{"formula": "Sc2GaAlAs4 (scandium gallium aluminum arsenide)", "sg": "Amm2, No. 38", "xc": "GGA-PBEsol", "reciprocal of the direction-averaged inverse hole effective mass [m₀]": 0.772, "Γ-point frequency of the computational cell's topmost phonon branch [cm^-1]": 327.0, "VRH shear modulus G [GPa]": 6.63, "modulus of elasticity (Hill average) [GPa]": 19.22, "polycrystalline Poisson's ratio ν (Hill average)": 0.449, "longitudinal wave speed c_L in a polycrystal [km/s]": 4.262}
{"formula": "Ti6PdSb (titanium palladium antimonide)", "sg": "Pm-3, No. 200", "xc": "HSE06", "E_form [eV per atom]": -0.40}